Computed values

When a free-standing (-111) slab of monoclinic (P21/c) HfO2 with 6 cation layers (bare, doped with 1 Nb for Hf and 1 N for O per 44 Å² cell, dopants in the second cation layer) is calculated with r2SCAN on r2SCAN+rVV10 geometries (remark: the same calculation in r2SCAN+rVV10 missed its lab check), the segregation energy from the film's middle (negative if favorable) is -0.156 eV per Nb.